Simulation summary

SevenNet-0 (machine-learned potential) run on In₂F [P3̄m1] finished: formation energy = -1.0 eV atom⁻¹
PBEsol run on Cd3Hf2SnO9 [P3m1] (remark: doubtful: the gap is so narrow that the bands may be inverted) finished: reciprocal of the direction-averaged inverse hole effective mass = 5.385 m_0